First-principles data

An O atom (bonded to 1 In, 1 Ga and 1 Zn at 1.82 to 2.13 Å) in InGaZnO₄ (amorphous, low density, 4.75 g/cm³) (defect-free, quenched sample 4) was studied in r²SCAN (remark: such values missed their lab check; a learned potential made the glass), where its ¹⁷O quadrupolar coupling constant C_Q equals 5.36 MHz and its asymmetry ηQ of the quadrupole coupling tensor equals 0.65.